First-principles data

* Pt10AuAlAsP (Pmm2): PBE mean As–neighbor distance (8 nearest neighbors) 2.531 Å
* SiGe4C (Cm): AM05 DOS within ~0.4 eV of EF 0.257 states/eV per atom
* Ta3CN2 (R32), neutral Vac_C, 24 atoms per supercell: revTPSS DOS within ~0.4 eV of EF 0.352 states/eV per atom
* Ca3ZnF8 (Pm-3m): r2SCAN conduction-band effective mass 0.57 m0
* WMoGe2Si2 (Amm2), neutral W_Mo, 36-atom simulation cell, with respect to the elemental phases: MACE-MPA-0 (machine-learned potential) defect formation enthalpy ΔHf 0.52 eV
* chalcopyrite CuInSe2(110) surface (I-42d), film thickness 6.1 Å: PBEsol E_vac − E_CBM 4.53 eV [lab value: CuInSe2 (chalcopyrite, I-42d): electron affinity 4.58 eV (300 K)]
* PtPdSi (P31m), neutral Vac_Pd, 27-atom simulation cell, with respect to the elemental phases: BLYP (remark: doubtful: it includes the strain energy of another functional's geometry) defect formation enthalpy ΔHf 0.18 eV
* In5P2As3 (R3m), (11-20) surface, 6.4 Å film: PBEsol surface energy γ 0.63 J/m^2